Calculated properties

r2SCAN+rVV10 run on monoclinic C4H7N5O2 in P21/c finished: me* (DOS) = 7.0 m0, Nc at 300 K = 4.7e+20 cm^-3, energy difference between the first and second conduction bands = 0.00 eV, effective mass of a hole (m*h) = 7.7 m0, m*_DOS,h = 9.6 m0, NV (300 K) = 7.4e+20 cm^-3
r2SCAN+U run on LiCrSi2O6 in C2/c finished: mean atomic spin moment of chromium including its induced spin density = 3 μB
r2SCAN+rVV10 run on monoclinic PuBr2Cl6 in C2/c finished: Pu local moment = 3.81 μB
r2SCAN run on orthorhombic Mg5Pd6Si in Cmmm finished: average Bader volume per Mg atom = 5.5 Å3, average Bader volume per Pd atom = 23.8 Å3, average Bader volume per Si atom = 13.4 Å3